| compound | symmetry | system | method | remark | result |
|---|---|---|---|---|---|
| titanium mononitride | Fm-3m, #225 | molybdenum impurity atoms dissolved, Δμ$_i$ ≤ 0 and vacancy E$_f$ ≥ 0 as the only bounds on the rich limits, no limits from other compounds | RPBE on r2SCAN geometries | not checked against measurements | Q$_{int}$ (equilibrium, Ti-rich, from the most stable site) 9.12 eV; Q$_{int}$ (equilibrium, N-rich, from the most stable site) 10.88 eV |
| zirconium | P6$_3$/mmc, #194 | copper impurity atoms dissolved | optB86b-vdW on r2SCAN geometries | the same calculation in r2SCAN missed its lab check; this route is in doubt | Q$_{int}$ (equilibrium, from the most stable site) 1.39 eV |
| niobium monocarbide | Fm-3m, #225 | aluminum impurity atoms dissolved, Δμ$_i$ ≤ 0 and vacancy E$_f$ ≥ 0 as the only bounds on the rich limits, no limits from other compounds | r2SCAN meta-GGA | not checked against measurements; this route is in doubt | Q$_{int}$ (equilibrium, Nb-rich, from the most stable site) 8.72 eV; Q$_{int}$ (equilibrium, C-rich, from the most stable site) 8.78 eV |
| titanium monocarbide | Fm-3m, #225 | silicon impurity atoms dissolved, Δμ$_i$ ≤ 0 and vacancy E$_f$ ≥ 0 as the only bounds on the rich limits, no limits from other compounds | PBEsol on r2SCAN geometries | not checked against measurements | Q$_{int}$ (equilibrium, Ti-rich, from the most stable site) 5.41 eV; Q$_{int}$ (equilibrium, C-rich, from the most stable site) 5.59 eV |
| TaC | Fm-3m | dissolved Li, rich limits set by the pure elements or spontaneous vacancies, ignoring other compounds | PBEsol on r2SCAN geometries | not checked against measurements | Q$_{int}$ (equilibrium, Ta-rich, from the most stable site) 5.49 eV; Q$_{int}$ (equilibrium, C-rich, from the most stable site) 5.92 eV |
| molybdenum mononitride | Pnma, #62 | copper impurity atoms dissolved, Δμ$_i$ ≤ 0 and vacancy E$_f$ ≥ 0 as the only bounds on the rich limits, no limits from other compounds | RPBE on r2SCAN geometries | not checked against measurements; the perfect host can distort, which makes this less sure; this route is in doubt | Q$_{int}$ (equilibrium, Mo-rich, from the most stable site) 6.03 eV; Q$_{int}$ (equilibrium, N-rich, from the most stable site) 6.47 eV |
| dititanium nitride | P4$_2$/mnm, #136 | tantalum impurity atoms dissolved, Δμ$_i$ ≤ 0 and vacancy E$_f$ ≥ 0 as the only bounds on the rich limits, no limits from other compounds | PBEsol on r2SCAN geometries | not checked against measurements | Q$_{int}$ (equilibrium, Ti-rich, from the most stable site) 6.32 eV; Q$_{int}$ (equilibrium, N-rich, from the most stable site) 8.53 eV |
| pentatitanium trisilicide | P6$_3$/mcm, #193 | nickel impurity atoms dissolved, Δμ$_i$ ≤ 0 and vacancy E$_f$ ≥ 0 as the only bounds on the rich limits, no limits from other compounds | RPBE on r2SCAN geometries | not checked against measurements; a lower electronic state may exist | Q$_{int}$ (equilibrium, Ti-rich, from the most stable site) 1.18 eV; Q$_{int}$ (equilibrium, Si-rich, from the most stable site) 1.06 eV |
| tantalum hemicarbide | P-3m1, #164 | cobalt impurity atoms dissolved, Δμ$_i$ ≤ 0 and vacancy E$_f$ ≥ 0 as the only bounds on the rich limits, no limits from other compounds | optB86b-vdW on r2SCAN geometries | not checked against measurements | Q$_{int}$ (equilibrium, Ta-rich, from the most stable site) 3.67 eV; Q$_{int}$ (equilibrium, C-rich, from the most stable site) 4.66 eV |
| V2N | P-31m | dissolved Cu, rich limits set by the pure elements or spontaneous vacancies, ignoring other compounds | RPBE on r2SCAN geometries | not checked against measurements | Q$_{int}$ (equilibrium, V-rich, from the most stable site) 3.29 eV; Q$_{int}$ (equilibrium, N-rich, from the most stable site) 4.56 eV |
| nickel monosilicide | Pnma, #62 | ruthenium impurity atoms dissolved, Δμ$_i$ ≤ 0 and vacancy E$_f$ ≥ 0 as the only bounds on the rich limits, no limits from other compounds | PBEsol on r2SCAN geometries | not checked against measurements | Q$_{int}$ (equilibrium, Ni-rich, from the most stable site) 3.65 eV; Q$_{int}$ (equilibrium, Si-rich, from the most stable site) 4.83 eV |
| Ta2N | P-31m | dissolved Ag, rich limits set by the pure elements or spontaneous vacancies, ignoring other compounds | PBEsol on r2SCAN geometries | not checked against measurements | Q$_{int}$ (equilibrium, Ta-rich, from the most stable site) 5.64 eV; Q$_{int}$ (equilibrium, N-rich, from the most stable site) 7.23 eV |